Computed values

| crystal | space group | method | ⟨q_Bader⟩(Pd) [e] | ⟨q_Bader⟩(Pt) [e] | ⟨q_Bader⟩(Sn) [e] |
|---|---|---|---|---|---|
| SnPt2Pd2 | No. 12 | r²SCAN | -0.11 | -0.42 | 1.06 |